Crystal, Space group, Functional, Remark, Result
Sr2Ca2CuCo3O12, Pm, r²SCAN+U, -, orbital-resolved DOS at EF for Sr 4d (eV⁻¹ per Sr atom) 0.010; orbital-resolved DOS at EF for Ca 3d (eV⁻¹ per Ca atom) 0.012; orbital-resolved DOS at EF for Cu 3d (eV⁻¹ per Cu atom) 0.47; orbital-resolved DOS at EF for Co 3d (eV⁻¹ per Co atom) 0.13; orbital-resolved DOS at EF for O 2p (eV⁻¹ per O atom) 0.27
Be4B6O12S, I-43m, r²SCAN, -, electric field gradient Vzz at S 0.00 ×10²¹ V/m²
AgCuF6Mg, "C2/c, No. 15", r²SCAN+U, -, electric field gradient Vzz at Ag -17.0 ×10²¹ V/m²; asymmetry parameter of the electric field gradient at Ag 0.89; electric field gradient Vzz at Cu -23.1 ×10²¹ V/m²; asymmetry parameter of the electric field gradient at Cu 0.02; magnitude of CQ(Cu) 123 MHz; highest pure quadrupole resonance frequency of copper 61.5 MHz
Ruddlesden–Popper NaO4PrTi, -, r²SCAN, -, VB1–VB2 splitting 0.00 eV
C6H12O6, "P-1, No. 2", r²SCAN, -, r2SCAN band gap without spin-orbit coupling 5.90 eV
Ag2K3RbSb2, "Pm, No. 6", r²SCAN+rVV10, -, calculated energy gap 1.39 eV
AuInZn11, "C2/m, No. 12", r²SCAN, -, n(In 5p) per atom summed over filled states 2.9; centre of gravity of the occupied In 5p states with respect to the Fermi energy -3.53 eV
Br2Cl4NpTl2, "C2/m, No. 12", r²SCAN+U, -, mean Bader atomic volume of thallium 33.8 Å³; mean Bader atomic volume of neptunium 18.5 Å³; mean Bader atomic volume of bromine 38.5 Å³; mean Bader atomic volume of chlorine 32.9 Å³
GeTaTi2, "P4/mmm, No. 123", r²SCAN, -, mean Bader atomic volume of titanium 11.3 Å³; mean Bader atomic volume of tantalum 21.7 Å³; mean Bader atomic volume of germanium 21.0 Å³
Al2Ni7Y3, "R-3m, No. 166", r²SCAN, -, formation enthalpy -0.49 eV atom⁻¹
KTbTe4, "P4/nbm, No. 125", r²SCAN+rVV10, 4f levels left out, calculated energy gap 0.33 eV
Ce2Cs3Se6Tl, "C2/m, No. 12", r²SCAN+rVV10, -, VB1–VB2 splitting 0.59 eV
Fe3NiAs4, Pm, r²SCAN, -, spontaneous magnetization 0.19 T; P(EF) 55 %
CsHgTe, Immm, r²SCAN + SOC, -, SOC-induced valence-band spin splitting 0.00 meV; valence-band linear Rashba/Dresselhaus spin-splitting coefficient 0.00 eV Å; spin-splitting energy ΔE (CB) 0.00 meV; k-linear conduction-band spin-splitting coefficient 0.00 eV Å
CuPd3, "Imm2, No. 44", r²SCAN, -, "CIE 1976 lightness 84; a* -1; CIELAB b* (+ yellow, − blue) 3; chroma C* 3"
CrO8S2, "P1, No. 1", r²SCAN+U, -, first-neighbor distance r(S–O) 1.42 Å; first-neighbor distance r(Cr–O) 1.84 Å
CrCs2LiO4, "Cc, No. 9", HSE, -, calculated energy gap 2.47 eV
MgZn, "Pm-3m, No. 221", r²SCAN, -, orbital-resolved DOS at EF for Zn 3d (eV⁻¹ per Zn atom) 0.004
C3H4N4, "P21/c, No. 14", HSE, -, calculated min. direct gap 3.54 eV; calculated Eg (with SOC) 3.54 eV
AgGaP2S6, "C2, No. 5", r²SCAN+rVV10, -, formation enthalpy -0.40 eV atom⁻¹
Pd7As2Te, I4/mmm, r²SCAN, -, interband ε2 at 0.5 eV 100; interband ε2 at 0.75 eV 56; interband ε2 at 1 eV 50; interband ε2 at 1.25 eV 24; interband ε2 at 1.5 eV 19; interband ε2 at 2 eV 14
AlBr2Cl, Amm2, r²SCAN+rVV10, -, mean Bader atomic volume of aluminum 4.6 Å³; mean Bader atomic volume of bromine 35.6 Å³; mean Bader atomic volume of chlorine 31.1 Å³
Ca6Mg2In, P-3m1, r²SCAN, -, optical absorption per unit volume of a small spherical particle in water between 400 and 700 nm 49 μm²/μm³; optical absorption per unit volume of a small spherical particle in water between 700 and 1350 nm 5.0 μm²/μm³
CsRb2Hg2Br7, I4/mmm, r²SCAN+rVV10, -, first-neighbor distance r(Hg–Br) 2.71 Å; first-neighbor distance r(Rb–Br) 3.38 Å; first-neighbor distance r(Cs–Br) 3.86 Å